First-principles data

niobium titanium oxide NbTiO4 (#119) | GGA-PBE | energy of formation -2.78 eV/atom
ordered Hf0.5Zr1.5CN (#8) | GGA-PBE | energy of formation -1.40 eV/atom
zinc-blende Sn0.5Ge0.5 | GGA-PBEsol | energy of formation 0.03 eV/atom
ordered Sn0.0625Ge0.0625Si0.875 (#111) | r²SCAN (remark: doubtful: it includes the strain energy of another functional's geometry) | energy of formation 0.04 eV/atom
molybdenum ruthenium nitride MoRuN2 (#156) | r²SCAN | energy of formation 0.06 eV/atom
mercury lead oxide HgPbO3 (#155) | SevenNet-l3i5 (machine-learned potential) | energy of formation -0.57 eV/atom
intermetallic IrRhCo2 (#8) | optB88-vdW (remark: doubtful: it includes the strain energy of another functional's geometry) | energy of formation 0.07 eV/atom
InSbSe3 (#12) | PBEsol+D3(BJ) (remark: doubtful: it includes the strain energy of another functional's geometry) | energy of formation -0.36 eV/atom
ordered PtGe0.25Si0.75 (#6) | optB86b-vdW (remark: doubtful: it includes the strain energy of another functional's geometry) | energy of formation -0.59 eV/atom
FeCoB2 (Pmc21) | WC (remark: doubtful: it includes the strain energy of another functional's geometry) | energy of formation -0.41 eV/atom
hafnium tantalum carbide Hf2TaC3 (#164) | revTPSS (remark: doubtful: it includes the strain energy of another functional's geometry) | energy of formation -1.03 eV/atom
intermetallic RbNi4In6 (#187) | r²SCAN | energy of formation -0.07 eV/atom